Formula  Symmetry  Method  Calculated gap of one spin [eV]
RbBaZn2F8  I-4  HSE  7.57
Mn2Se3  P-3m1  HSE  2.11
LaCu3Mn4O12  Im-3  HSE  3.23
Sr2MnScSe5  Cmc2_1  HSE  2.54